Computed values

Calculations on the complex formed by an indium vacancy and tin replacing indium in monoclinic IGZO in #10 (with its cations ordered, in its lowest form at each charge) with DD-r²SCAN (remark: not checked against measurements) yield a relaxation volume ΔV_rel of the -2 charge state, Fermi energy at the valence band edge of -1.5 Å^3, a relaxation volume (charge state -2, electron reservoir at the CBM) of -8.8 Å^3, a linear strain dependence of the formation energy under in-plane biaxial tension on (001), defect charge -2, Fermi level pinned at the valence band edge of 35 meV/% and a dE_f/dε (uniaxial stress ∥ [100], tensile ε > 0, q = -2, E_F = E_VBM) of 16 meV/%.